crystal, symmetry, system, theory, result, measured
Zr₆Ru₄In₃, I4/mmm, -, DFT (PBEsol), density 8.75 g/cm³; energy above competing phases 73 meV/atom; states at Fermi level 0.38 per eV per atom, -
Cd₂O(CO₃), Pnma, -, DFT (r2SCAN), density 5.52 g/cm³; energy above competing phases 70 meV/atom; cohesive energy 4.38 eV/atom, -
NaCa3MnMo3O16, P-4, -, r2SCAN+rVV10, density 4.03 g/cm³; energy above competing phases 43 meV/atom; cohesive energy 5.57 eV/atom, -
Sr₂CuTeF₃, P4/nmm, -, DFT (r2SCAN), density 5.35 g/cm³; energy above competing phases 11 meV/atom; cohesive energy 4.79 eV/atom, -
WAs₂Te₂, P3m1, -, r2SCAN+rVV10, density 7.54 g/cm³; cohesive energy 3.95 eV/atom, -
CsLaTaNbO₇, Pc, -, DFT (r2SCAN), density 6.34 g/cm³; cohesive energy 6.70 eV/atom, -
HgIn₁₄Ge₆S₂₈, P-1, -, r2SCANh, density 4.55 g/cm³, -
K₁₆Hg₅Te₈, P4/mmm, -, DFT (r2SCAN), density 3.90 g/cm³; energy above competing phases 30 meV/atom; cohesive energy 2.16 eV/atom, -
GaTi14NbO32, I-4m2, no spin, r2SCAN+U, density 4.03 g/cm³, -
4H-BaGeO3, P63/mmc, -, DFT (r2SCAN), density 6.67 g/cm³; energy above competing phases 100 meV/atom; cohesive energy 5.25 eV/atom, BaGeO3 (hexagonal): density 4.73 g/cm³
ZrTe, P-6m2, -, DFT (r2SCAN), density 7.49 g/cm³; cohesive energy 5.02 eV/atom; states at Fermi level 0.124 per eV per atom, -
delafossite AgAlO2, R-3m, -, DFT (r2SCAN), density 6.29 g/cm³; energy above competing phases -59 meV/atom; cohesive energy 5.22 eV/atom, -
NdCuTe₂, P2₁/c, -, r2SCAN+rVV10, density 7.17 g/cm³; energy above competing phases 35 meV/atom, -
Li₃SbAs₂O₉, P-3, -, r2SCAN+rVV10, density 4.85 g/cm³; energy above competing phases 31 meV/atom; cohesive energy 4.39 eV/atom, -
Zn₃P₂S₈, P-4n2, -, DFT (r2SCAN), density 3.06 g/cm³; energy above competing phases -4 meV/atom; cohesive energy 3.26 eV/atom, -
Mn4TiN5, I4/m, -, DFT (r2SCAN), density 5.95 g/cm³; energy above competing phases 26 meV/atom; cohesive energy 4.99 eV/atom; states at Fermi level 0.33 per eV per atom, -
ZrVZn₄, P4/mmm, -, DFT (r2SCAN), density 7.24 g/cm³; energy above competing phases 134 meV/atom; cohesive energy 2.84 eV/atom; states at Fermi level 0.44 per eV per atom, -
Er₃RhB₄, Pmmm, -, DFT (PBEsol), density 10.13 g/cm³; energy above competing phases 75 meV/atom; states at Fermi level 0.28 per eV per atom, -
Cu₂₄Al₇Te, Pm-3m, -, DFT (r2SCAN), density 7.70 g/cm³; energy above competing phases 68 meV/atom; cohesive energy 3.90 eV/atom; states at Fermi level 0.29 per eV per atom, -
CaNdSc₄O₈, P2₁/c, -, DFT (r2SCAN), density 4.86 g/cm³; energy above competing phases 37 meV/atom; states at Fermi level 0.15 per eV per atom, -
CoNiSi₂, P2₁, -, DFT (PBEsol), density 6.69 g/cm³; energy above competing phases 28 meV/atom; states at Fermi level 0.43 per eV per atom, -
BaAg, Cmcm, -, DFT (PBEsol), density 5.95 g/cm³; energy above competing phases 7 meV/atom; states at Fermi level 0.76 per eV per atom, "BaAg (FeB type, Pnma): density 5.68 g/cm³ (X-ray diffraction)"
Fe₄Co₃Si, R-3m, -, DFT (r2SCAN), density 7.96 g/cm³; energy above competing phases 35 meV/atom; cohesive energy 4.94 eV/atom; states at Fermi level 0.34 per eV per atom, -
V₄Pt₂C₃, P-3m1, -, DFT (r2SCAN), density 10.70 g/cm³; energy above competing phases 36 meV/atom; cohesive energy 6.45 eV/atom; states at Fermi level 0.53 per eV per atom, -
Ca₃TeSe₂, P-3m1, -, r2SCAN+rVV10, density 4.05 g/cm³; energy above competing phases 18 meV/atom; cohesive energy 4.61 eV/atom, -
LiMg₇Hg₂₃BS₃₂, P1, -, HSEsol, density 6.39 g/cm³; energy above competing phases 36 meV/atom, -
ThRuAlH2, P63/mmc, -, DFT (r2SCAN), density 8.82 g/cm³; energy above competing phases 67 meV/atom; cohesive energy 4.66 eV/atom; states at Fermi level 0.38 per eV per atom, -
Y5Ni9Ga3, P3m1, -, DFT (r2SCAN), density 7.09 g/cm³; energy above competing phases 101 meV/atom; cohesive energy 4.59 eV/atom; states at Fermi level 0.52 per eV per atom, -
Sc₆Zr₂WC₈, C2/m, -, DFT (r2SCAN), density 5.39 g/cm³; energy above competing phases 56 meV/atom; cohesive energy 6.78 eV/atom; states at Fermi level 0.13 per eV per atom, -
Mg₅Pt₂, Ibam, -, DFT (r2SCAN), density 6.72 g/cm³; energy above competing phases 10 meV/atom; cohesive energy 3.51 eV/atom; states at Fermi level 0.38 per eV per atom, -
ThSiSeS3, C2, -, DFT (r2SCAN), density 4.82 g/cm³; energy above competing phases 68 meV/atom; cohesive energy 5.09 eV/atom, -
Ag3BiAl4O12, Im-3, -, DFT (r2SCAN), density 7.00 g/cm³; energy above competing phases 40 meV/atom; cohesive energy 4.82 eV/atom, -